Compound; Space group; Method; Result
La₂IrZn₃Ga₄; P4̄m2; r2SCAN meta-GGA; ρλ figure of merit along the worst transport axis 17.6 ×10⁻¹⁶ Ω m²
Rh2AuZn8; C2/m; r2SCAN meta-GGA; ρλ figure of merit along the worst transport axis 19.3 ×10⁻¹⁶ Ω m²
BaCu₄Sb₂; R3̄m; r2SCAN meta-GGA; ρλ figure of merit along the worst transport axis 32.6 ×10⁻¹⁶ Ω m²
La8GaGe2; C2/m; r2SCAN meta-GGA; "ρλ figure of merit along the worst transport axis 36.4 ×10⁻¹⁶ Ω m²; transport spin polarization Pt 1 %"
Sc₂Mg₃Ru; P4/mmm; r2SCAN meta-GGA; ρλ figure of merit along the worst transport axis 16.5 ×10⁻¹⁶ Ω m²
Sr2InN; P21/m; r2SCAN+rVV10; ρλ figure of merit along the worst transport axis 825 ×10⁻¹⁶ Ω m²
Cu₃Zn₂; C2/m; r2SCAN meta-GGA; ρλ figure of merit along the worst transport axis 8.50 ×10⁻¹⁶ Ω m²
CaMn2C2; Fddd; r2SCAN meta-GGA; ρλ figure of merit along the worst transport axis 26.6 ×10⁻¹⁶ Ω m²
Y2Ga6Al; P-3m1; r2SCAN meta-GGA; ρλ figure of merit along the worst transport axis 25.3 ×10⁻¹⁶ Ω m²
Rh₂HfIn; I4/mmm; r2SCAN meta-GGA; ρλ figure of merit along the worst transport axis 65.3 ×10⁻¹⁶ Ω m²
Mn4AuAlC2; P-6m2; r2SCAN meta-GGA; ρλ figure of merit along the worst transport axis 63.2 ×10⁻¹⁶ Ω m²
TaRh₅Al₄; P4/mmm; r2SCAN meta-GGA; ρλ figure of merit along the worst transport axis 19.4 ×10⁻¹⁶ Ω m²
Pd8AuGe2; Immm; r2SCAN meta-GGA; ρλ figure of merit along the worst transport axis 17.0 ×10⁻¹⁶ Ω m²
Rh₂MnIn; P4/mmm; r2SCAN meta-GGA; "ρλ figure of merit along the worst transport axis 15.9 ×10⁻¹⁶ Ω m²; transport spin polarization Pt -9 %"
SrMgIr2Ga2; P-3m1; r2SCAN meta-GGA; ρλ figure of merit along the worst transport axis 63.8 ×10⁻¹⁶ Ω m²
Sc₂MgIn₂; P4/mbm; r2SCAN meta-GGA; ρλ figure of merit along the worst transport axis 23.3 ×10⁻¹⁶ Ω m²
SrNi₆Ge₄; P6̄m2; r2SCAN meta-GGA; ρλ figure of merit along the worst transport axis 24.1 ×10⁻¹⁶ Ω m²
NbV₂Ga; P4/mmm; r2SCAN meta-GGA; ρλ figure of merit along the worst transport axis 40.2 ×10⁻¹⁶ Ω m²
Y2InS; R3m; r2SCAN+rVV10; ρλ figure of merit along the worst transport axis 33.4 ×10⁻¹⁶ Ω m²
Mg₂Rh₃; C2/m; r2SCAN meta-GGA; ρλ figure of merit along the worst transport axis 78.3 ×10⁻¹⁶ Ω m²
Ca₂Pd₃GaSi₄; P4̄m2; r2SCAN meta-GGA; ρλ figure of merit along the worst transport axis 21.7 ×10⁻¹⁶ Ω m²
CaLa₂CBi; P4/mmm; r2SCAN+rVV10; ρλ figure of merit along the worst transport axis 25.9 ×10⁻¹⁶ Ω m²
CaEuAu₂Bi₂; P3m1; r2SCAN+rVV10; "ρλ figure of merit along the worst transport axis 404 ×10⁻¹⁶ Ω m²; transport spin polarization Pt -20 %"
Cu₂GaSnTe₄; I4̄2m; r2SCAN+rVV10; ρλ figure of merit along the worst transport axis 184 ×10⁻¹⁶ Ω m²
Sc₄Mg₅Ag; P4/mmm; r2SCAN meta-GGA; ρλ figure of merit along the worst transport axis 37.7 ×10⁻¹⁶ Ω m²
Ca2InSn; P21/m; r2SCAN meta-GGA; ρλ figure of merit along the worst transport axis 101 ×10⁻¹⁶ Ω m²
La2Pd4AlSn; P-3m1; r2SCAN meta-GGA; ρλ figure of merit along the worst transport axis 30.7 ×10⁻¹⁶ Ω m²
YCo2SiB; I4mm; r2SCAN meta-GGA; ρλ figure of merit along the worst transport axis 17.7 ×10⁻¹⁶ Ω m²
ZrTi2Fe9; R-3m; r2SCAN meta-GGA; "ρλ figure of merit along the worst transport axis 24.0 ×10⁻¹⁶ Ω m²; transport spin polarization Pt 16 %"
Pt₂Cu₂P; Ccc2; r2SCAN meta-GGA; ρλ figure of merit along the worst transport axis 24.9 ×10⁻¹⁶ Ω m²
CrNiPd2; P4/mmm; r2SCAN meta-GGA; "ρλ figure of merit along the worst transport axis 9.08 ×10⁻¹⁶ Ω m²; transport spin polarization Pt -3 %"
CuPtTe₄; P2/m; r2SCAN+rVV10; ρλ figure of merit along the worst transport axis 16.3 ×10⁻¹⁶ Ω m²